r2SCAN gives Al$_3$AgZr$_2$ (R$\bar{3}$m, #166) a magnetisation of 0.17 T and a spin polarisation at Fermi level of -25 %.
r²SCAN+rVV10 gives C$_8$H$_{16}$Ba$_2$O$_{14}$ (P$\bar{1}$, #2) an electron mass (at 3° from c) of 3.9 m_e.